DFT results

Task: estimate the DFT (r2SCAN) result for LiMg4Sb2As (R-3m).
Answer: hole effective mass in the heaviest direction 1.28 m0, hole DOS mass 1.68 m0, splitting between the top two valence bands at the VBM 0.04 eV, minimum energy spacing between the highest and second-highest valence bands near the band edge 0.00 eV and electron Fermi surface complexity factor 6.5

Task: estimate the r²SCAN+rVV10 result for SiAsH (P2₁/m, monoclinic).
Answer: hole effective mass in the heaviest direction 5.31 m0, hole DOS mass 0.90 m0, splitting between the top two valence bands at the VBM 0.49 eV and minimum energy spacing between the highest and second-highest valence bands near the band edge 0.39 eV

Q: What does DFT (r2SCAN) give for antimony telluride (Sb₂Te₃) (C2/m, monoclinic)?
A: The hole effective mass in the heaviest direction is 0.99 m0, the splitting between the top two valence bands at the VBM is 0.76 eV, the minimum energy separation to the next conduction band for states near the CBM is 0.54 eV, the minimum energy spacing between the highest and second-highest valence bands near the band edge is 0.32 eV and the complexity factor for electrons calculated with the r²SCAN functional is 4.2.
Experiment gives Sb2Te3 (R-3m) a hole mass of 0.34 m_e (300 K).

Q: What does DFT (r2SCAN) give for Li₅BiO₅ (C2/m, monoclinic)?
A: The hole effective mass in the heaviest direction is 4.93 m0, the splitting between the top two valence bands at the VBM is 0.60 eV, the minimum energy separation to the next conduction band for states near the CBM is 3.14 eV, the minimum energy spacing between the highest and second-highest valence bands near the band edge is 0.11 eV, the energy of the lowest opposite-spin conduction state above the conduction band minimum is 0.00 eV and the magnitude of the exchange splitting of the valence band edge is 0.00 eV.

Task: estimate the r²SCAN+rVV10 result for ZrIrBi (F4̄3m, cubic).
Answer: hole effective mass in the heaviest direction 0.55 m0, splitting between the top two valence bands at the VBM 0.00 eV, minimum energy separation to the next conduction band for states near the CBM 2.34 eV, minimum energy spacing between the highest and second-highest valence bands near the band edge 0.00 eV and average effective mass of the heavier carrier 0.55 m0

Task: estimate the r²SCAN+rVV10 result for InSe (Pnnm).
Answer: hole effective mass in the heaviest direction 0.76 m0, splitting between the top two valence bands at the VBM 0.81 eV, minimum energy separation to the next conduction band for states near the CBM 0.82 eV, minimum energy spacing between the highest and second-highest valence bands near the band edge 0.52 eV, energy of the lowest opposite-spin conduction state above the conduction band minimum 0.00 eV and magnitude of the exchange splitting of the valence band edge 0.00 eV
When InSe (γ, R3m) is measured, the hole mass is 0.17 m_e (along c, photoluminescence).

Task: estimate the r²SCAN+rVV10 result for rocksaline MgWN₂.
Answer: hole effective mass in the heaviest direction 1.00 m0, splitting between the top two valence bands at the VBM 1.34 eV, minimum energy separation to the next conduction band for states near the CBM 0.00 eV, minimum energy spacing between the highest and second-highest valence bands near the band edge 0.78 eV and electron DOS effective mass m*_DOS (limited) 1.47 m0

Q: What does DFT (r2SCAN) give for CaWN₃ (C2/m, monoclinic)?
A: The hole effective mass in the heaviest direction is 4.95 m0, the splitting between the top two valence bands at the VBM is 1.02 eV, the minimum energy separation to the next conduction band for states near the CBM is 1.50 eV and the minimum energy spacing between the highest and second-highest valence bands near the band edge is 0.84 eV.